Computed values

* Fe₁₅Mn in Pm3̄m: DFT-r2SCAN orientation-averaged linear expansion coefficient α(300 K) 12.9 ×10⁻⁶ K⁻¹, mean coefficient of linear thermal expansion from 300 to 1000 K 14.1 ×10⁻⁶ K⁻¹, fully quasi-harmonic thermal expansion coefficient at room temperature 13.7 ×10⁻⁶ K⁻¹, electronic part of the thermal expansion 0.3 ×10⁻⁶ K⁻¹, average Gruneisen parameter at room temperature 1.82, isochoric temperature derivative of pressure at room temperature 5.9 MPa/K
* NaPO₃ in P1̄: DFT-r2SCAN specific heat cv at 298 K 0.821 J/g·K
* Sn₃Ca₉N₂ in P3̄m1, at 600 K: DFT-r2SCAN (remark: metallic, and in good metals electrons carry most of the heat; the lattice part leaves out scattering by electrons, so may be too high) a-axis κph within one 100 nm crystallite 1.4 W/(m·K), κL along b in a single 100 nm grain 1.4 W/(m·K), κL along c in a single 100 nm grain 1.2 W/(m·K)
* Ba₆Te₂Se₃S in C2/m, at 600 K: r2SCAN+rVV10 ω at 50% κph accumulation (100 nm grains) 42 cm-1, ω at 90% κph accumulation (100 nm grains) 83 cm-1